N vacancy with added H and F near the interface of Si3N4 on the polar faces of GaN, distance from interface 1 1.4 Å, within GaN, (0001) Ga-face in contact with Si3N4 by r²SCAN (remark: one site in one model; shallow levels aren't counted) => stable charge with the Fermi level at the VBM of GaN 3 e, stable charge with the Fermi level at the CBM of GaN 1 e